Simulation summary

HF2⁻-induced splitting of the Zr–N bond in the oxidized zirconium nitride surface model Zr(OH)3-NHZr(OH)3 under aqueous conditions (1 M etchant, 3 more waters treated explicitly, bond from the metal to the incoming group forms first) was studied in PBE0-D3(BJ)/SMD//B3LYP-D4 (remark: this method missed its lab check; rough, as its top isn't a saddle; the metal has fewer neighbors than in many solids, so may react far more easily than its film; the metal may hold too few waters; ωB97M-V's barriers on metals are below measured ones; forms with a further bridge, which can be much lower, were left out), where its Gibbs energy barrier at 25 °C (largest rise from the reactants or any minimum reached first) equals 55.7 kJ/mol and its log10 of the Eyring rate per bond in s⁻¹ (25 °C, 1 mol/L of etchant) equals 3.0.
water-induced Si–O bond scission in aqueous Si(OH)3-OSiF3 (a molecular model of SiO2) (microsolvated by 3 additional waters, in pure water, associative channel) was studied in ωB97M-V/C-PCM//B3LYP-D4 (remark: this method missed its lab check), where its Gibbs energy barrier at 25 °C (largest rise from the reactants or any minimum reached first) equals 81.8 kJ/mol and its log10 of the Eyring rate per bond in s⁻¹ (25 °C, in pure water) equals -1.5.
Within PBE0-D3(BJ)/SMD//B3LYP-D4, the aqueous cleavage of the Si-O bond of Si(CH3)-O at a corner of the cage Si4O6, whose other corners bear H (a cluster model of a low-k organosilicate) by HF (with 3 extra explicit water molecules and 1 M etchant, via an associative route) (remark: this method missed its lab check) is found to have a Gibbs energy barrier at 25 °C (largest rise from the reactants or any minimum reached first) of 60.5 kJ/mol and a log10 of the Eyring rate per bond in s⁻¹ (25 °C, 1 mol/L of etchant) of 2.2.
the aqueous cleavage of the Si-C bond of SiF-CH2 at a corner of the cage Si4(CH2)6, whose other corners bear H (a cluster model of SiC) by OH⁻ (with 3 extra explicit water molecules and 1 M etchant, via an associative route) was studied in ωB97M-V/C-PCM//B3LYP-D4 (remark: this method missed its lab check), where its Gibbs energy barrier at 25 °C (largest rise from the reactants or any minimum reached first) equals 110.3 kJ/mol and its log10 of the Eyring rate per bond in s⁻¹ (25 °C, 1 mol/L of etchant) equals -6.5.
Within ωB97M-V/SMD//B3LYP-D4, the aqueous cleavage of the Zn-O bond of Zn(OH)(H2O)2-OGa(OH)2(H2O) (a cluster model of an oxide of In, Ga, Zn or Sn, such as IGZO or ITO) by oxalic acid (1 M etchant, 3 more waters treated explicitly, bond from the metal to the incoming group forms first) (remark: this method missed its lab check; the metal has fewer neighbors than in many solids, so may react far more easily than its film; the metal may hold too few waters; ωB97M-V's barriers on metals are below measured ones; forms with a further bridge, which can be much lower, were left out) is found to have a Gibbs energy barrier at 25 °C (largest rise from the reactants or any minimum reached first) of 27.8 kJ/mol and a log10 of the Eyring rate per bond in s⁻¹ (25 °C, 1 mol/L of etchant) of 7.9.
Within LC-ωPBE-D3(BJ)/SMD//B3LYP-D4, the aqueous cleavage of the In-O bond of In(OH)2(H2O)-OSn(OH)3 (a cluster model of an oxide of In, Ga, Zn or Sn, such as IGZO or ITO) by H2O2 (keeping its O-O bond) (1 M etchant, 3 more waters treated explicitly, bond from the metal to the incoming group forms first) (remark: this method missed its lab check; the metal has fewer neighbors than in many solids, so may react far more easily than its film; the metal may hold too few waters; ωB97M-V's barriers on metals are below measured ones; forms with a further bridge, which can be much lower, were left out) is found to have a Gibbs energy barrier at 25 °C (largest rise from the reactants or any minimum reached first) of 39.5 kJ/mol and a log10 of the Eyring rate per bond in s⁻¹ (25 °C, 1 mol/L of etchant) of 5.9.
the aqueous cleavage of the Ge-S bond of Ge(OH)3-SGeH3 (a cluster model of sulfur-passivated germanium) by water (3 additional explicit water molecules, pure water, associative pathway, not the lowest one found) was studied in r2SCAN-D4/SMD//B3LYP-D4 (remark: this method missed its lab check), where its Gibbs energy barrier at 25 °C (largest rise from the reactants or any minimum reached first) equals 76.5 kJ/mol.
the aqueous cleavage of the Si-N bond of Si(NH2)2F-NHSiH3 (a cluster model of silicon nitride) by NH2O⁻ (3 further explicit waters, etchant at 1 mol/L, associative path) was studied in PBE0-D3(BJ)/SMD//B3LYP-D4 (remark: this method missed its lab check; probably overstates the barrier, as another protonated group would leave first; ωB97M-V's Si-N barriers are far below those from measured etch rates), where its Gibbs energy barrier at 25 °C (largest rise from the reactants or any minimum reached first, even off the path) equals 63.0 kJ/mol and its log10 of the Eyring rate per bond in s⁻¹ (25 °C, 1 mol/L of etchant) equals 1.8.
Si nitride Si-N bond cleavage by OH⁻ (Si(NH2)2F-NHSiH3 cluster, aqueous phase) (with 4 extra explicit water molecules and 1 M etchant, via an associative route) was studied in ωB97M-V/SMD//B3LYP-D4 (remark: this method missed its lab check; ωB97M-V's Si-N barriers are far below those from measured etch rates), where its Gibbs energy barrier at 25 °C (largest rise from the reactants or any minimum reached first) equals 52.6 kJ/mol, its log10 of the Eyring rate per bond in s⁻¹ (25 °C, 1 mol/L of etchant) equals 3.6 and its log10 of the second-order Eyring rate constant per bond in L mol⁻¹ s⁻¹ (25 °C, dilute limit) equals 3.6.
Within r2SCAN-D4/SMD//B3LYP-D4, aqueous hydrolysis of the silicon–nitrogen bond by H2O in silicon nitride modeled as the Si(NHSiH3)2(OH)-NHSiH3 cluster (3 additional explicit water molecules, pure water, associative pathway, not the lowest one found) (remark: this method missed its lab check; ωB97M-V's Si-N barriers are far below those from measured etch rates) is found to have a Gibbs energy barrier at 25 °C (largest rise from the reactants or any minimum reached first) of 93.0 kJ/mol.
the oxidative attack of aqueous H2O2, accompanied by the F⁻ ion, on the Ge–Si bond of the SiGe model cluster GeH2(SiH3)-SiH3 (stepwise oxidation by 1 molar preassociated etchant with 3 added explicit waters) was studied in ωB97M-V/C-PCM//B3LYP-D4 (remark: this method missed its lab check; ωB97M-V's barriers for Ge and SiGe are far above those from measured etch rates), where its Gibbs energy barrier at 25 °C (largest rise from the reactants or any minimum reached first) equals 92.0 kJ/mol and its log10 of the Eyring rate per bond in s⁻¹ (25 °C, 1 mol/L of preassociated etchant) equals -3.3.
the hydrolytic cleavage of the Si–H bond in Si(OH)3-H in liquid water (microsolvated by 3 additional waters, in pure water, associative channel) was studied in r2SCAN-D4/SMD//B3LYP-D4 (remark: this method missed its lab check), where its Gibbs energy barrier at 25 °C (largest rise from the reactants or any minimum reached first) equals 80.7 kJ/mol and its log10 of the Eyring rate per bond in s⁻¹ (25 °C, in pure water) equals -1.3.
Within LC-ωPBE-D3(BJ)/SMD//B3LYP-D4, OH⁻-mediated Si–O bond breaking with N(CH3)4⁺ participation in the SiO2 model compound Si(OH)F2-OSiH3 in water (3 extra explicit H2O, [preassociated etchant] = 1 M, associative mechanism) (remark: this method missed its lab check) is found to have a Gibbs energy barrier at 25 °C (largest rise from the reactants or any minimum reached first) of 60.7 kJ/mol and a log10 of the Eyring rate per bond in s⁻¹ (25 °C, 1 mol/L of preassociated etchant) of 2.2.
HF2⁻-induced Si–O bond scission in Si(CH3)2F–OSiH3 (low-k OSG cluster model) in aqueous solution (with 3 extra explicit water molecules and 1 M etchant, via an associative route) was studied in ωB97M-V/C-PCM//B3LYP-D4 (remark: this method missed its lab check), where its Gibbs energy barrier at 25 °C (largest rise from the reactants or any minimum reached first) equals 66.3 kJ/mol and its log10 of the Eyring rate per bond in s⁻¹ (25 °C, 1 mol/L of etchant) equals 1.2.
Within ωB97M-V/SMD//B3LYP-D4, B–O bond cleavage in B(OH)2-OB(OH)2 (a cluster model of B2O3) by HF in aqueous solution (with 3 extra explicit water molecules and 1 M etchant, via an associative route) (remark: this method missed its lab check) is found to have a Gibbs energy barrier at 25 °C (largest rise from the reactants or any minimum reached first) of 49.0 kJ/mol, a log10 of the Eyring rate per bond in s⁻¹ (25 °C, 1 mol/L of etchant) of 4.2 and a log10 of the second-order Eyring rate constant per bond in L mol⁻¹ s⁻¹ (25 °C, dilute limit) of 4.2.
Within ωB97M-V/SMD//B3LYP-D4, the aqueous cleavage of the Si-N bond of SiF3-N(SiH3)2 (a cluster model of silicon nitride) by water (helped by H2SO4) (3 further explicit waters, etchant at 1 mol/L, its parts already together, associative path) (remark: this method missed its lab check; ωB97M-V's Si-N barriers are far below those from measured etch rates) is found to have a Gibbs energy barrier at 25 °C (largest rise from the reactants or any minimum reached first) of 47.5 kJ/mol and a log10 of the Eyring rate per bond in s⁻¹ (25 °C, 1 mol/L of preassociated etchant) of 4.5.
the wet-etch step in which aqueous H2O2 breaks the Si-O bond of the SiO2 cluster model Si(OSiH3)(OH)2-OSiH3 while keeping its own O-O bond (with 3 extra explicit water molecules and 1 M etchant, via an associative route) was studied in LC-ωPBE-D3(BJ)/SMD//B3LYP-D4 (remark: this method missed its lab check), where its Gibbs energy barrier at 25 °C (largest rise from the reactants or any minimum reached first) equals 87.7 kJ/mol and its log10 of the Eyring rate per bond in s⁻¹ (25 °C, 1 mol/L of etchant) equals -2.6.
Within ωB97M-V/SMD//B3LYP-D4, the aqueous reaction of water with SiF3-NHSiH3 (a model cluster for silicon nitride) that breaks the Si–N bond with the help of H2PO4⁻ (with 3 extra explicit water molecules and 1 M etchant, via an associative route) (remark: this method missed its lab check; ωB97M-V's Si-N barriers are far below those from measured etch rates) is found to have a Gibbs energy barrier at 25 °C (largest rise from the reactants or any minimum reached first) of 48.7 kJ/mol and a log10 of the Eyring rate per bond in s⁻¹ (25 °C, 1 mol/L of etchant) of 4.3.
Within PBE0-D3(BJ)/SMD//B3LYP-D4, the reaction of OH⁻ with GeH2(GeH3)-H (a germanium cluster model) in water that breaks the Ge–H bond (microsolvated by 3 additional H2O, c(etchant) = 1 mol/L, direct path without an adduct) (remark: this method missed its lab check; rough, as its top isn't a saddle; ωB97M-V's barriers for Ge and SiGe are far above those from measured etch rates) is found to have a Gibbs energy barrier at 25 °C (largest rise from the reactants or any minimum reached first) of 130.5 kJ/mol and a log10 of the Eyring rate per bond in s⁻¹ (25 °C, 1 mol/L of etchant) of -10.1.
aq. Br2 oxidation of InCl2(H2O)-SbH2 (In-Sb bond, InSb cluster model) (single-step oxidation in 1 M etchant, 3 extra water molecules treated explicitly) was studied in PBE0-D3(BJ)/SMD//B3LYP-D4 (remark: this method missed its lab check; rough, as its top isn't a saddle; B3LYP-D4 and ωB97M-V disagree, so the saddle may be misplaced; the metal has fewer neighbors than in many solids, so may react far more easily than its film; the metal may hold too few waters; ωB97M-V's barriers on metals are below measured ones), where its Gibbs energy barrier at 25 °C (largest rise from the reactants or any minimum reached first) equals 16.2 kJ/mol and its log10 of the Eyring rate per bond in s⁻¹ (25 °C, 1 mol/L of etchant) equals 10.0.
F⁻-induced Si–Si bond scission in the silicon model cluster Si(SiH3)(OH)F–SiH3 in water (with 3 extra explicit water molecules and 1 M etchant, via an associative route) was studied in PBE0-D3(BJ)/SMD//B3LYP-D4 (remark: this method missed its lab check), where its Gibbs energy barrier at 25 °C (largest rise from the reactants or any minimum reached first) equals 47.9 kJ/mol and its log10 of the Eyring rate per bond in s⁻¹ (25 °C, 1 mol/L of etchant) equals 4.4.
HCl-induced Ga–O cleavage of Ga(OH)2(H2O)–OSn(OH)3 in the aqueous phase (cluster representing an oxide of In, Ga, Zn or Sn, such as IGZO or ITO) (3 additional explicit water molecules, 1 M preassociated etchant, incoming ligand binds to the metal first) was studied in ωB97M-V/C-PCM//B3LYP-D4 (remark: this method missed its lab check; the vibrations don't confirm a saddle; the metal has fewer neighbors than in many solids, so may react far more easily than its film; the metal may hold too few waters; ωB97M-V's barriers on metals are below measured ones; forms with a further bridge, which can be much lower, were left out), where its Gibbs energy barrier at 25 °C (largest rise from the reactants or any minimum reached first) equals 20.0 kJ/mol and its log10 of the Eyring rate per bond in s⁻¹ (25 °C, 1 mol/L of preassociated etchant) equals 9.3.
Within ωB97M-V/SMD//B3LYP-D4, aqueous-phase scission of the tungsten–oxygen bond in WO2(OH)-OWO2OH (a molecular model for WO3) by the HF2⁻ ion (1 M etchant, 3 more waters treated explicitly, bond from the metal to the incoming group forms first) (remark: this method missed its lab check; rough, as its top isn't a saddle; the metal has fewer neighbors than in many solids, so may react far more easily than its film; the metal may hold too few waters; ωB97M-V's barriers on metals are below measured ones; forms with a further bridge, which can be much lower, were left out) is found to have a Gibbs energy barrier at 25 °C (largest rise from the reactants or any minimum reached first) of 36.6 kJ/mol and a log10 of the Eyring rate per bond in s⁻¹ (25 °C, 1 mol/L of etchant) of 6.4.
the hydrolytic cleavage of the Si–H bond in SiHF2-H in liquid water (3 additional explicit water molecules, pure water, associative pathway, not the lowest one found) was studied in PBE0-D3(BJ)/SMD//B3LYP-D4 (remark: this method missed its lab check; rough, as a constrained structure stands in for a saddle), where its Gibbs energy barrier at 25 °C (largest rise from the reactants or any minimum reached first) equals 58.5 kJ/mol.